Computed values

Task: estimate the harmonic transition-state theory on r2SCAN+rVV10//rev-vdW-DF2 result for the reaction Ni(CH2CHCH2)(Cp)* + O* → Ni(CH2CHCH2)* + cyclo[CH(O)CHCHCHCH]* on Ni(111) (remark: the same calculation in rev-vdW-DF2 missed its lab check on barriers; its magnetic state may differ from rev-vdW-DF2's; the path may rise further; only an estimate, as no saddle converged).
Answer: log₁₀(k_−1/s⁻¹), reverse step, per site with θ = 1 for each reacting adsorbate, T = 300 °C 7.0

Task: estimate the r2SCAN ΔSCF on HSE06 geometries result for a Zr atom (bonded to 6 O at 1.94 to 2.37 Å; 2.1 Å from the defect's centre; 0.4 Å into the amorphous ZrO2 from the interface) at an O vacancy (charge +2; 0.5 Å into the amorphous Al2O3 from the interface) in a stack of all-amorphous ZrO2-on-Al2O3 stack (remark: atoms' shifts narrowly missed their lab check; one small model of the interface; includes a wider rearrangement of the stack; not converged with the cell's size).
Answer: Zr 3d core-level shift with respect to the mean binding energy in the interior of a-ZrO2 without the defect 0.79 eV

Task: estimate the DD-PBE0 on HSE06 geometries result for the P_N-Ca_Ga associate in GaN (charge 0, spin 1/2, about C3v symmetry, nucleus: P with 3 Ga at 2.23 Å and 1 Ca at 2.61 Å, part of the defect and with the most spin) (remark: the isotropic part lacks core polarization).
Answer: ³¹P Fermi contact hyperfine constant 85.5 MHz and ³¹P anisotropic hyperfine coupling constant b (A∥ = a + 2b) 237 MHz

Task: estimate the RPBE on r2SCAN geometries result for Be_W in WC [P-6m2] (remark: not checked against measurements; may not be converged with the cell's size).
Answer: defect formation energy of dissolved Be, chemical potentials fixed by bulk Be and bulk W 4.36 eV

Task: estimate the LDA + Landauer transport result for Mn at the Σ3(112)[1-10] symmetric tilt GB in fcc Cu (substituting for Cu, 3.19 solute atoms per nm²) (remark: the same calculation in r2SCAN missed its lab check on pure metals' clean boundaries; what a magnetic solute adds depends strongly on the functional; may not be converged).
Answer: spin-up specific resistance 0.232 fΩ m² and spin-down RA product 0.730 fΩ m²

Task: estimate the r2SCAN ΔSCF on r2SCAN+rVV10 geometries result for a Cl atom (bonded to Mo; one of 2 alike) of intact adsorbed MoO2Cl2 on hydroxylated MgO(111) substrate with 13.1 × 10¹⁴ bridging OH groups/cm² (coverage 1.09 per nm²) (remark: not checked against measurements; a bond of the surface opens; less sure, as electrons probably drifted into a level that the hole pulls down).
Answer: Cl 2p3/2 binding energy shift relative to Cl bonded to Mo in gas-phase MoO2Cl2 -4.80 eV and final-state term of ΔBE(Cl 2p3/2) vs. gas-phase MoO2Cl2 (reference Cl bonded to Mo) -1.14 eV

Q: What does r2SCAN+rVV10 give for the band of the Al-Cl stretch of Cl bonded to Al and Mo (mixed with the Mo-Cl stretch of Cl bonded to Mo; one mode per cell) at the reacting site after the step MoO2Cl2 → MoO2Cl* + Cl* on uncovered (111) face of aluminum (1.1 nm² cell) (remark: the product may have lower forms)?
A: The d_avg of the bonds involved in the stretching mode is 2.243 Å, the interatomic force constant along the bond axis, from the Cartesian Hessian is 7.0 eV/Å² and the participation of the named motion in the band is 70 %.

Q: What does GGA-PBEsol give for an α-In2Se3-type monolayer of Ga2SeTe2 (Se-Ga-Te-Ga-Te from the bottom) (the polar form is the one with its fourfold metal below, in the reversed form with its fourfold metal above, on the polar form's lattice) (remark: not checked against measurements; the gap closes away from the polar form, so it's sensitive to the k-mesh)?
A: The energy relative to the polar phase is 53.90 meV per 5-atom cell.

Q: What does PW6B95-D3(BJ)//ωB97X-D3(BJ) give for the gas-phase abstraction Ir(cod)Cp + H → Ir(cyclo[CH2CH2CHCHCH2CHCHCH])Cp + H2 (cod: 1,5-cyclooctadiene) (remark: the same calculation in ωB97M-V missed its lab check on transition metals' reaction enthalpies)?
A: The ΔH_rxn at 298 K is -55.8 kJ/mol.

Task: estimate the HSE06-D3(BJ)//r2SCAN+rVV10 result for the reaction Si2H6(g) → SiH3* + SiH3* (dissociative adsorption; SiH3 goes to the In atom and SiH3 to the P atom) at two bonded surface atoms (bare In and bare P) on clean InP(110) (1.47 nm² cell) (remark: not checked against measurements).
Answer: E_ads before reaction (negative = bound) -0.81 eV and E(product) − E(separated reactants) -1.46 eV

Task: estimate the r²SCAN result for I at a vacancy trap on the Rh sublattice of RhSi [Pnma] (I next to 5 Rh and 5 Si, one Si atom moved from its own site to a site of Rh).
Answer: d_min(I-Rh) 2.57 Å, d_min(I-Si) 2.88 Å and I–vacancy distance (vacancy on the nearest ideal Si site) 0.15 Å

Q: What does r2SCAN with semicore states give for an O atom (bonded to 2 Ga and 1 Zn at 1.83 to 1.96 Å) in amorphous 1:4:1 indium-gallium-zinc oxide (defect-free, quenched sample 4) (remark: such values missed their lab check; a learned potential made the glass)?
A: The oxygen-17 quadrupolar coupling C_Q is 4.23 MHz.

Q: What does r2SCAN+rVV10//rev-vdW-DF2 give for the surface reaction CH3C(O)CHCCH2(ads) → CH3C(O)CHCCH(ads) + H(ads) on ScSi(010) with mixed Sc/Si termination (c < a < b) (remark: the same calculation in rev-vdW-DF2 missed its lab check)?
A: The forward activation barrier from the adsorbed reactant is 0.96 eV and the TS energy vs. gas-phase reactant is -2.99 eV.

Task: estimate the r2SCAN molecular dynamics result for one impact of a neutral 5 eV Cl atom on p(2×2)-reconstructed Si(100) (initially bare, buckled dimers) after an uptake of 13.5 F atoms nm⁻² (incident along the normal, aimed at a point 0.1 Å from the highest Si atom, on a line that passes 1.30 Å from F 0.8 Å above the top and 1.50 Å from F 0.6 Å above the top, slab at 0 K) (remark: not checked against measurements; one trajectory, not a mean).
Answer: z_top − z_Cl for the Cl that stays, relaxed, with z_top the host's highest atom -1.5 Å, number of bonds of the slab remaining broken among retained atoms, after relaxation 1 and count of newly formed bonds among the remaining slab atoms after relaxation 0.00

Q: What does HSE06 ΔSCF on r2SCAN geometries give for the O atom (of those within 4 Å) whose 1s level changes most at an O vacancy (charge +2) in InGaZnO4 (amorphous, low density, 5.53 g/cm³) (remark: not checked against measurements; a learned potential made the glass; without the cell's charged background, about 0.2 eV higher per unit of positive charge; some sites include a lasting rearrangement of the glass)?
A: The ΔEB(O 1s) relative to the O average in the defect-free film (mean of 33 sites) is 0.47 eV, the ΔBE(O 1s) relative to the O mean in the defect-free film (min of 33 sites) is -0.94 eV, the shift in O 1s core-electron binding energy (ΔCEBE) from the O average of the film without defects, maximum of 33 sites is 1.58 eV and the site-averaged oxygen 1s core-electron binding energy shift (ΔCEBE) for the 3 sites bonded to 1 gallium and 3 zinc atoms, relative to the oxygen mean in the defect-free film is 0.78 eV.

Q: What does HSE06 on r2SCAN geometries give for an H atom (neighbours Ga at 1.58 Å (which has 4 O), Zn at 1.90 Å (3 O); nearest O at 2.49 and 2.65 Å) at interstitial H (charge -1; as H on metal; nearest metals Ga at 1.6 Å, Zn at 1.9 Å, Ga at 3.0 Å, Ga at 3.3 Å and Ga at 3.6 Å) in amorphous Ga-Zn mixed oxide with a molar Ga-to-Zn ratio of 2:1 (remark: such values missed their lab check, which had only other elements; a learned potential made the glass; usually not the lowest form at this charge; includes a lasting rearrangement of the glass)?
A: The quadrupolar coupling C_Q(²H) is 0.064 MHz and the η (EFG) is 0.44.

Task: estimate the HSE06 on r2SCAN geometries result for a Zn atom (with a share of the trapped electrons; neighbours O at 1.96, 2.02 and 2.03 Å; nearest metal Zn at 2.51 Å; 2.81 Å from the defect) at interstitial H (charge -1; as a hydroxyl; nearest metals Zn at 2.3 Å, Zn at 2.3 Å, Zn at 2.6 Å, Zn at 2.7 Å and In at 2.8 Å) in amorphous 1:3:6 indium-gallium-zinc oxide (remark: such values missed their lab check; a learned potential made the glass; metals trap two of the electrons, and in HSE06 such forms are almost never as stable as charge +1).
Answer: QCC C_Q for Zn-67 -8.2 MHz and η (EFG) 0.73

Task: estimate the HSE06 result for Si on Y's site next to Si on Y's site in cubic Y2O3 [Ia-3] (charge +1, spin 1/2, on the Y site with 6 O at a mean 2.28 Å and the Y site with 6 O at a mean 2.28 Å, about C1 symmetry, nucleus: Y with 6 O at 2.17 to 2.56 Å, with the most spin) (remark: this charge is never the stable one).
Answer: local spin population from Voronoi analysis 0.280 electrons, s-orbital spin population in the atom's PAW sphere 0.024 electrons, p-orbital spin population in the atom's PAW sphere 0.032 electrons, integrated d spin density inside the atomic PAW sphere 0.141 electrons and f-projected spin magnetization within the atom's PAW sphere 0.002 electrons

Task: estimate the r2SCAN+rVV10 result for the removal of one surface atom as H2O(g) on reconstruction of the F-bearing fluorinated (-111) facet of m-HfO2, after HF adsorption (6.1 molecules nm⁻²) (1.31 nm² cell) (remark: not checked against measurements; a rebuilt layer, which a real surface needn't reach; an upper bound).
Answer: removal energy at the easiest site found, with any ligands taken from the surface 1.32 eV

Q: What does r²SCAN give for O on C's site next to Si on C's site in 4H-SiC [P63mc] (in its lowest form at each charge) (remark: not checked against measurements)?
A: The lowest eigenvalue of the elastic dipole tensor in charge state 0 (positive for lattice expansion) is 8.7 eV, the middle principal value of the elastic dipole tensor Pij at q = 0 (positive = expands the crystal) is 24.8 eV and the P1 in the 0 charge state (elastic dipole principal values ordered P1 ≥ P2 ≥ P3, positive for dilatation of the crystal) is 39.9 eV.

Q: What does G0W0@ωB97X-D3(BJ)//ωB97X-D3(BJ) give for gaseous SbOBr2 (name: dibromooxoantimony) (remark: not checked against measurements)?
A: The electron binding energy of occupied level 13, numbered downward from the highest with degenerate levels taken together is 13.8 eV, the electron binding energy of occupied level 14, numbered downward from the highest with degenerate levels taken together is 14.7 eV, the electron binding energy of occupied level 15, numbered downward from the highest with degenerate levels taken together is 18.0 eV, the electron binding energy of occupied level 16, numbered downward from the highest with degenerate levels taken together is 24.2 eV, the electron binding energy of occupied level 17, numbered downward from the highest with degenerate levels taken together is 24.7 eV and the electron binding energy of occupied level 18, numbered downward from the highest with degenerate levels taken together is 24.8 eV.

Task: estimate the DD-PBE0 on r2SCAN geometries result for an extra Ca atom in amorphous La2Si2O7 (charge 0, mean over cells' lowest sites) (remark: not checked against measurements; a learned potential made the glass).
Answer: solution energy relative to a free Ca atom -2.55 eV

Q: What does r2SCAN on r2SCAN+rVV10 geometries give for a surface Si atom (bonded to 3 N, and to O of the adsorbate; 0.3 Å below the adsorbate-free surface's top heavy atom; Si-N 1.61 to 1.81 Å, Si-adsorbate O 1.78 Å) beside intact adsorbed CO2 on clean β-Si3N4(0001) slab (coverage 0.67 per nm²) (remark: the surface is metastable, as it has a lower form)?
A: The ground-state Bader charge of Si is 3.07 e and the net Bader charge of the core-ionized silicon atom, core-hole charge included is 3.01 e.

Q: What does PBE0-D3(BJ)//ωB97X-D3(BJ) give for the reactant complex of the gas-phase abstraction Ta(CH3)3Cl2 + CH3 → Ta(CH2)(CH3)2Cl2 + CH4 (doublet) (remark: not checked against measurements)?
A: The ΔH_298 with respect to the isolated reactants is -0.3 kJ/mol.

Task: estimate the r²SCAN result for the Σ9(221)[1-10] STGB in CsCl-type RuAl with Mn substituted for Ru (3.75 solute atoms per nm²).
Answer: closest Mn-Al approach 2.61 Å, closest Mn-Ru approach 2.78 Å, Mn solute Bader net charge 0.27 e, GB expansion along the plane normal, referenced to the clean GB 0.04 Å and m_Mn, magnetic moment of the Mn solute 3.51 μ_B

Q: What does ωB97X-D3(BJ) give for gaseous MoCl(NCMe)2⁺ (quintet, rearranged, cation of: bis(acetonitrile)chloromolybdenum)?
A: The R_Mo–Cl is 2.272 Å and the shortest molybdenum–nitrogen distance is 2.087 Å.

Task: estimate the r2SCAN+rVV10//rev-vdW-DF2 result for the reaction HCOOH* + Br* → HCOO* + HBr* on Mo(111) (remark: the same calculation in rev-vdW-DF2 missed its lab check; the path's real top is probably higher; only an estimate, as no saddle converged).
Answer: activation energy Ea (reference: reactants adsorbed separately) 1.66 eV

Q: What does HSE06 give for Y_C in diamond (C) (charge 0, spin 1/2, about Cs symmetry, nucleus: C with 4 C at 1.51 to 1.54 Å, 3.6 Å from the atom with the most spin, mean of 2 alike)?
A: The ¹³C hyperfine tensor eigenvalue with the smallest absolute value is 6.36 MHz, the intermediate-magnitude principal value of the ¹³C hyperfine tensor is 6.57 MHz, the largest-magnitude principal value of the ¹³C hyperfine tensor is 10.1 MHz and the part of the ¹³C hyperfine constant a_iso due to core-electron spin polarization is -0.93 MHz.

Task: estimate the harmonic transition-state theory on rev-vdW-DF2 result for the surface step Ru(acac)3* → Ru(acac)2* + acac* on a slab of Ru(10-15) carrying 5.9 preadsorbed CO per nm² (1.69 nm² cell, acac: acetylacetonate) (remark: this method missed its lab check on clean surfaces' barriers; may be too fast, as any rise to the separated fragments isn't counted).
Answer: log10(k1/s⁻¹), forward step, T = 200 °C 10.2, log10(k1/s⁻¹), forward step, T = 300 °C 10.8 and log10(k1/s⁻¹), forward step, T = 400 °C 11.2

Task: estimate the PBEsol on r2SCAN geometries result for Ni migration by the vacancy mechanism in NiSi2 [Fm-3m] (self-diffusion, rich limits set by the pure elements or spontaneous vacancies, ignoring other compounds) (remark: the same calculation in r2SCAN missed its lab check; diffusion in real samples may be far faster).
Answer: activation energy of diffusion with equilibrium vacancies, Ni-rich 5.63 eV and activation energy of diffusion with equilibrium vacancies, Si-rich 4.28 eV

Q: What does HSE06 on r2SCAN geometries give for a Ga atom (bonded to 4 O; 3.96 Å from the defect) at an O vacancy holding one H (charge +1; as H on metal; the missing O was bonded to 3 Ga; nearest metals Ga at 1.8 Å, Ga at 2.3 Å, Ga at 3.1 Å, Zn at 3.1 Å and Ga at 3.5 Å) in amorphous Ga-Zn mixed oxide with a molar Ga-to-Zn ratio of 5:1 (remark: such values missed their lab check; a learned potential made the glass; the sign means little, as η is near 1)?
A: The C_Q(⁷¹Ga) is -20.1 MHz.

Task: estimate the r2SCAN+rVV10 on rescaled rev-vdW-DF2 geometries result for Rh in place of one Co atom 4.1 Å below the Al/Co-terminated CoAl(110) surface (remark: the same calculation in rev-vdW-DF2 missed its lab check on pure metals; the slab may have a lower magnetic state).
Answer: substitution energy of Rh for Co relative to solid Rh and ferromagnetic bulk Co -0.99 eV